Simulation summary

DFT (PBEsol) run on C4 N1 Ti8 (R-3m, #166) finished: electronic DOS in a window of about ±0.4 eV centered on the Fermi energy = 0.453 states/eV per atom
r2SCAN+rVV10 run on Cu1 Hf1 In1 Ni1 (P-3m1, #164), neutral Ni-on-Cu antisite defect (Ni_Cu), 32-atom host supercell finished: electronic DOS in a window of about ±0.4 eV centered on the Fermi energy = 0.486 states/eV per atom
HSE12 run on MoPt2Ge3 (Pmc21), neutral Ge vacancy (next to 2 Ge, 2 Mo and 4 Pt), 24-atom cell finished: electronic DOS in a window of about ±0.4 eV centered on the Fermi energy = 0.242 states/eV per atom
r2SCAN-L run on Ba1 Ca1 Ga2 Si2 (P6_3/mmc, #194), neutral Ga-site vacancy (V_Ga), 36-atom host supercell finished: electronic DOS in a window of about ±0.4 eV centered on the Fermi energy = 0.376 states/eV per atom
r2SCAN+SOC run on ScPt6Zn (P4/mmm) finished: electronic DOS in a window of about ±0.4 eV centered on the Fermi energy = 0.657 states/eV per atom
r2SCAN meta-GGA run on Si5CGe4 (P1), P substituting for Ge (site 4 of 4), 1 in 12 (remark: doubtful: the cells may differ in a second way, such as a distortion that only some of them made, so their differences needn't come from the stated change) finished: electronic DOS in a window of about ±0.4 eV centered on the Fermi energy = 0.097 states/eV per atom
rVV10 run on Se2 Ta1 (P-6m2, #187), S on the Se site (S_Se) (site 1 of 4), 1 in every 24 substituted finished: electronic DOS in a window of about ±0.4 eV centered on the Fermi energy = 0.690 states/eV per atom
DFT (PBEsol) run on Ag3 Cu1 (P-6m2, #187) (remark: doubtful) finished: electronic DOS in a window of about ±0.4 eV centered on the Fermi energy = 0.303 states/eV per atom
r2SCAN meta-GGA run on Ca2Ni4AlSi3 (C222) finished: electronic DOS in a window of about ±0.4 eV centered on the Fermi energy = 0.602 states/eV per atom
DFT (PBEsol) run on Cu2FeGeSe4 (Fmm2), Al substituting for Ge, 1 in 4 finished: electronic DOS in a window of about ±0.4 eV centered on the Fermi energy = 0.425 states/eV per atom, total spin moment per cell = 0.002 μ_B, maximum local spin moment = 3.080 μ_B
optB86b-vdW run on Cr3 Mn2 V3 (Pmmm, #47) finished: electronic DOS in a window of about ±0.4 eV centered on the Fermi energy = 0.647 states/eV per atom
r2SCAN meta-GGA run on C4 Ta1 W2 Zr1 (P-1, #2) finished: electronic DOS in a window of about ±0.4 eV centered on the Fermi energy = 0.236 states/eV per atom
r2SCAN+SOC run on RuPtNi2Al4 (P4/mmm), Cu substituting for Pt, 1 in 4 finished: electronic DOS in a window of about ±0.4 eV centered on the Fermi energy = 0.372 states/eV per atom
HSE06 hybrid DFT run on C4 Ge3 Si7 (P1, #1) finished: electronic DOS in a window of about ±0.4 eV centered on the Fermi energy = 0.066 states/eV per atom
vdW-DF3-opt2 run on ScCoIn5 (P4/mmm) finished: electronic DOS in a window of about ±0.4 eV centered on the Fermi energy = 0.440 states/eV per atom
r2SCAN meta-GGA run on Mn1 Ni4 Pd1 (P-1, #2) finished: electronic DOS in a window of about ±0.4 eV centered on the Fermi energy = 0.793 states/eV per atom, spin polarization ratio near the Fermi energy = -58.97 %, maximum local spin moment = 3.734 μ_B